Computed values

formula, symmetry, case, theory, calculated smallest direct gap [eV]
HgSe₂TeZn₂(112̄0), P3m1, 6.3 Å film, BLYP+D3, 1.550
AsF₅ORb₂(1 0 0), I4mm, 8.9 Å film, HSE, 5.379